Simulation summary

Ti4TaIr (C2/m) was studied in r2SCAN, where its calculated band gap equals 0.00 eV. MgPd5Hg2 (Cmmm) was studied in r2SCAN, where its calculated band gap equals 0.00 eV.